First-principles data

| compound | system | theory | remark | result |
|---|---|---|---|---|
| interstitial Cl in amorphous Ga-Zn oxide (Ga:Zn = 1:2) | mean over sites, Fermi level at the conduction band minimum, against ½Cl2 | HSE06 | a learned potential made the glass; not checked against measurements | formation energy (charge -1) -1.60 eV |
| SH- and H-passivated Ge(100)-2×1 (one of each per dimer, SH lining one side of the row and H the other) | adsorbed product of the step S-H* + ZnEt2 → S-ZnEt* + C2H6, surface concentration Γ = 0.78 nm⁻² | r2SCAN on r2SCAN+rVV10 geometries | the product may have lower forms | shift of the vacuum level by the adsorbate (relative to the adsorbate-free surface) -0.18 eV |
| gaseous Ni(dmae)2 | name: bis(2-dimethylaminoethoxo)nickel | binary-encounter-Bethe (BEB) theory on G0W0 levels//ωB97X-D3(BJ) | not checked against measurements | total electron-impact ionization cross section at 8 eV 0.117 Å²; total electron-impact ionization cross section at 10 eV 0.897 Å²; total electron-impact ionization cross section at 12 eV 2.26 Å²; total electron-impact ionization cross section at 15 eV 5.45 Å²; total electron-impact ionization cross section at 20 eV 12.8 Å²; total electron-impact ionization cross section at 30 eV 23.9 Å² |
| [Fe(H₂O)₆]³⁺(aq) + C₆H₁₂NO₄⁻(aq) ⇌ [Fe(C₆H₁₂NO₄)(H₂O)₂]²⁺(aq) + 4 H₂O | ligand, in any protonation state: bicinate | LC-ωPBE-D3(BJ)/SMD//B3LYP-D4 with no outer waters | the same calculation in ωB97M-V/SMD missed its lab check; the method's mean absolute error on like measurements is 10.4 log units | log10 of the binding constant at 25 °C 29.8 |